First-principles data

The reaction [C5H7O2]* + Zr(NMe2)4 → NMe2* + [C5H7O2]Zr(NMe2)3* (Zr(NMe2)4 = tetrakis(dimethylamido)zirconium) at a full inhibitor layer of acetylacetone (enol) (bound by Hacac → C5H7O2* + ½ H2; 3.4 per nm²) on clean TiN(100) (1.78 nm² cell) was studied in optB88-vdW//r²SCAN+rVV10 (remark: not checked against measurements; from a constrained structure, not a true saddle), where its ΔETS (vs. separated reactants) equals 3.25 eV.
Within r²SCAN+rVV10, SiPh(OMe)3 adsorbed on amorphous Si2N2O with 1.7 NH2, 3.4 OH and 3.4 NH per nm² (coverage 0.85 per nm², intact) (remark: one small patch, and a learned potential made the glass; the surface is metastable, as it has a lower form) is found to have a shortest donor-H-to-acceptor distance in O-H···O hydrogen bonds from the surface of 1.88 Å, a largest Si-O bond length change, adsorbed minus free molecule of 0.018 Å and a largest C-O bond length change, adsorbed minus free molecule of 0.018 Å.
Within HSE06 on r²SCAN+rVV10 geometries, ZrO2 in the tetragonal P42/nmc phase with 12.5% yttrium and 6.25% molybdenum substitution on the cation sublattice (stress-free, one quasi-random Zr26Y4Mo2O64 cell) (remark: the same calculation in r2SCAN+rVV10 missed its lab check) is found to have a ΔE relative to the polar Pca2_1 phase of -29.5 meV per formula unit.
Within B2GP-PLYP-D3(BJ)//ωB97X-D3(BJ), the gas-phase dissociative ionization e⁻ + CHF2CHF → CHF=CHF + F⁺ + 2 e⁻ (parent molecule: 1,2,2-trifluoroethyl radical) (remark: not checked against measurements) is found to have a 0 K thermochemical threshold energy of 19.75 eV.
Si3N4 [P63/m] (β-Si3N4-type structure, in shear on (01-10) along [2-1-10], other stresses relaxed) was studied in r²SCAN, where its minimum eigenvalue of the acoustic tensor at 19.2% shear strain equals 34.0 GPa.
Within RPBE//r²SCAN+rVV10, the etch step (*Ge)2GeCl2 → the surface without it + GeCl2(g) (GeCl2 leaving; once the site has reacted with 1 HCl) on Ge(100)-(2×1), with one Cl on each dimer atom (1.28 nm² cell) (remark: r2SCAN+rVV10 missed its lab check on barriers; a lower path may exist; includes the strain of a crowded layer) is found to have an activation energy of 0.51 eV, a barrier for the reverse step, starting from an intermediate of 0.47 eV and an effective activation energy Ea,eff (largest uphill climb from any state to a later one, desorption included) of 0.89 eV.
Within r²SCAN-D4//PBE0-D3(BJ), the gas-phase reaction GaPhCl2 → GaCl2 + Ph (remark: not checked against measurements) is found to have a BDE at 298 K of 331.4 kJ/mol.
Within HSE06 on r²SCAN+rVV10 geometries, wurtzite AlN with B on 4.17% of the cation sites ((0001) film at -2% biaxial strain, one quasi-random Al46B2N48 cell, uniform polarization reversal through the layered hexagonal structure) (remark: not checked against measurements) is found to have a transition-state energy for polarization switching, relative to the initial polar state of 569.4 meV per formula unit.
The etch step (*O)SiF3 + HF(g) → *OH + SiF4(g) (HF breaking the last Si-O back bond) on α-cristobalite SiO2(101) surface with 4.9 single silanols/nm² (1.63 nm² cell) was studied in r²SCAN+rVV10, where its ZPE correction to the activation energy from the adsorbed state equals -0.08 eV, its zero-point energy difference, transition state minus isolated reactants equals 0.01 eV, its zero-point energy term in the adsorption energy of the pre-reaction complex equals 0.08 eV and its change in zero-point energy from isolated reactants to isolated products equals 0.07 eV.
Within rev-vdW-DF2, an adlayer of atomic Zn on Ni(111) (0.85 nm² cell) is found to have an electron work function at a surface coverage of 1.2 nm⁻² of 4.83 eV, a q_Bader per adsorbate (average, 1.2 nm⁻²) of 0.24 e, an electron work function at a surface coverage of 11.8 nm⁻² of 4.64 eV, a q_Bader per adsorbate (average, 11.8 nm⁻²) of 0.11 e, an electron work function at a surface coverage of 14.2 nm⁻² of 4.71 eV and a q_Bader per adsorbate (average, 14.2 nm⁻²) of 0.10 e.
A Ga atom (bonded to 4 O at 1.81 to 1.90 Å) in amorphous InGaZnO_x (In/Ga/Zn molar ratio 5/1/6) (defect-free, quenched sample 1) was studied in r²SCAN with semicore states (remark: such values missed their lab check; a learned potential made the glass), where its nuclear quadrupole coupling constant C_Q of ⁷¹Ga equals 21.7 MHz.
Within PBE0-D3(BJ)//ωB97X-D3(BJ), the electron-induced dipolar dissociation of gaseous SiClBrI2 into I⁻ and SiClBrI⁺ (remark: not checked against measurements) is found to have a 0 K thermochemical threshold energy of 7.55 eV.
Within B3LYP-D4/C-PCM, the fourth transition state in the aqueous cleavage of the Ge-O bond of Ge(OH)2F-OGe(OH)3 (a cluster model of GeO2) by HF2⁻ (3 further explicit waters, etchant at 1 mol/L, associative path; at this point: Ge-O breaks) is found to have a length of the Ge–O bond to the leaving group of 2.844 Å and a magnitude of the imaginary frequency ν‡ of 47 cm^-1.
gaseous SnBr3 (name: tin tribromide) was studied in ωB97X-D3(BJ), where its ω_harm (mode 1 of 6, numbered by increasing wavenumber) equals 65 cm^-1, its ω_harm (mode 2 of 6, numbered by increasing wavenumber) equals 66 cm^-1, its ω_harm (mode 3 of 6, numbered by increasing wavenumber) equals 89 cm^-1, its ω_harm (mode 4 of 6, numbered by increasing wavenumber) equals 241 cm^-1, its ω_harm (mode 5 of 6, numbered by increasing wavenumber) equals 278 cm^-1 and its ω_harm (mode 6 of 6, numbered by increasing wavenumber) equals 278 cm^-1.
gaseous SnH2Br⁺ (singlet, cation of: bromodihydridotin) was studied in ωB97X-D3(BJ), where its r(Sn-H) (center to ligand) equals 1.677 Å, its internuclear separation R(Sn–Br) equals 2.358 Å, its smallest angle subtended at tin by its bromine and hydrogen neighbours equals 116 deg, its largest ∠Br–Sn–H equals 117 deg and its angle between two Sn–H bonds equals 127 deg.
A Ga atom (bonded to 5 O; 3.53 Å from the defect) at an O vacancy holding one H (charge -1; as H on metal; the missing O was bonded to 1 In and 2 Ga; nearest metals Ga at 1.6 Å, Ga at 2.2 Å, In at 2.5 Å, Ga at 2.7 Å and Ga at 3.5 Å) in amorphous InGaZnO_x (In/Ga/Zn molar ratio 2/3/1) was studied in r²SCAN (remark: such values missed their lab check; a learned potential made the glass; it may ionize in a larger cell; metals trap two of the electrons, and in HSE06 such forms are almost never as stable as charge +1; the sign means little, as η is near 1), where its nuclear quadrupole coupling constant C_Q of ⁷¹Ga equals 8.6 MHz and its quadrupolar asymmetry equals 0.95.
Within rev-vdW-DF2, atomic H adsorbed on Al/Ir-terminated IrAl(110) precovered with 3.9 Al per nm² (1.02 nm² cell) (remark: this method missed its lab check on clean surfaces) is found to have a ΔEf (vs. H2(g)) of -0.62 eV and a change in adsorption energy relative to the clean surface (positive = weaker binding) of 0.00 eV.
an adlayer of C6H6 on Si-terminated hexagonal MoSi2(10-11) (1.07 nm² cell) was studied in rev-vdW-DF2 (remark: not checked against measurements; a forced packing, past saturation), where its average adsorption energy per adsorbate at a coverage of 2.8 nm⁻² (negative if bound) equals 0.27 eV.
Within ωB97M-V//r²SCAN+rVV10, the reaction Al(hfac)2* + F* + Hhfac(g) → Al(hfac)3* + HF(g) at a top Al atom (originally bonded to 5 F) on amorphous-phase AlF3 (1.39 nm² cell) (remark: not checked against measurements; a state may be metastable; crowded by its periodic images; one site of one small amorphous model) is found to have a ligand uptake energy (negative = exothermic) of 0.57 eV.
gaseous Ni(O)H (name: hydridooxonickel) was studied in r²SCAN-D4//ωB97X-D3(BJ) (remark: a ground state's spin is unsure), where its relative electronic energy of the doublet state (quartet = 0) equals -0.20 eV.
Within harmonic transition-state theory on r²SCAN+rVV10//rev-vdW-DF2, the decomposition of surface-bound NH3 to surface-bound NH2 and H on Mo(110) with 1.7 coadsorbed (CH3)3CN per nm² (1.75 nm² cell) (remark: the same calculation in rev-vdW-DF2 missed its lab check on clean surfaces' barriers; any barrier to entering the layer is left out) is found to have a log10 of the reactive sticking coefficient at 300 °C, neglecting site blocking by the layer of 0.0.
An O atom (bonded to 1 In and 2 Ga; 2.37 Å from the defect) at an O vacancy holding two H (charge 0; as two H on metals; the missing O was bonded to 3 Ga; nearest metals Ga at 2.0 Å, Ga at 2.0 Å, Ga at 2.5 Å, Ga at 3.2 Å and Ga at 3.6 Å) in amorphous ternary oxide containing indium and gallium in a mole ratio of 1 to 5 was studied in LAK on r²SCAN geometries (remark: such values missed their lab check; a learned potential made the glass; the sign means little, as η is near 1), where its ¹⁷O quadrupolar coupling constant C_Q equals -4.67 MHz.
Substitutional Pt on the Ga site in hexagonal GaN (net spin 3 μB at charge 0 and 2 μB at charge -1) was studied in r²SCAN (remark: the carrier changes its orbital on the way; from an extrapolated curve; such barriers missed their lab check, and real ones can be far lower), where its ΔEb for electron capture, q = 0 (classical, from potential energy curves along the configuration coordinate) equals 0.01 eV.
Within one-shot HSE06 on r²SCAN+rVV10 orbitals and geometries, a free-standing (112) film of 8 cation layers cut from tetragonal (P42/nmc) Hf0.5Zr0.5O2 (indexed on a 3.6 × 3.6 × 5.2 Å cell, Hf and Zr in alternate planes, with 3 HCl taken up on each face per 37 Å² cell) (remark: not checked against measurements; it may have no barrier to the lower form; sensitive to the arrangement of H; only metastable; the k-mesh can miss a band edge) is found to have an ionisation energy I (mean of top and bottom faces) of 8.75 eV, an electron affinity χ (two-surface average) of 3.91 eV and a theoretical E_gap (counting any surface states) of 4.8 eV.